Pca2₁ HfO₂, (111) film at -3% biaxial strain by r2SCAN+rVV10 => average AIM (Bader) charge of Hf 2.72 e, average AIM (Bader) charge of O -1.36 e